Calculated properties

Formula & Space group & System & Theory & Result \\
\hline
Al$_{9}$Fe$_{2}$Ba & No. 191 & neutral native aluminum interstitial, 24-atom cell & revTPSS & average DOS within approximately ±0.4 eV of the Fermi level 0.449 states/eV per atom \\
iridarsenite (iridium diarsenide) & - & - & HSE06@PBE & calculated smallest direct gap 1.550 eV \\